First-principles data

FePtCu (Imm2) was studied in PBEsol, where its near-Fermi-level density of states (DOS, window half-width ≈ 0.4 eV) equals 0.620 states/eV per atom, its DOS spin polarization near EF equals -44.15 % and its max. atomic spin moment ms equals 2.908 μ_B. The neutral C_i defect in Mg14YSn (Amm2) (cell size N_atoms = 32) was studied in TM, where its near-Fermi-level density of states (DOS, window half-width ≈ 0.4 eV) equals 0.423 states/eV per atom. Within HSE06, the Na_Ca defect in CaIn2Ge2 (P-3m1) (site fraction 1/6) is found to have a near-Fermi-level density of states (DOS, window half-width ≈ 0.4 eV) of 0.129 states/eV per atom. Within HSE06, MgLaPt (P4/nmm) is found to have a near-Fermi-level density of states (DOS, window half-width ≈ 0.4 eV) of 0.523 states/eV per atom.